Computed values

Calculations on Hf2BiSb in P4mm with DFT-r2SCAN yield an electronic DOS at the Fermi energy of 0.58 per eV per atom.

With r²SCAN shifted to the HSE06 gap, we obtain for Rh2 S3 Sn3 in R-3, rhombohedral a long-wavelength refractive index of 3.67, an optical dielectric constant of 13.5, a refractive index at 589 nm of 4.68, a Δn(λ → ∞) of 0.002, a 589 nm birefringence of 0.062 and a direct absorption edge (α = 1 μm⁻¹) of 1.13 eV.

With DFT-r2SCAN, we obtain for Mg1 Sc2 in Cmcm, orthorhombic a J_s of 0.17 T and a spin polarisation P(E_F) of -9 %.

With r²SCAN+rVV10, we obtain for Bi4 Cu2 La1 O12 Sr3 in P1, triclinic an E_f of -1.98 eV per atom.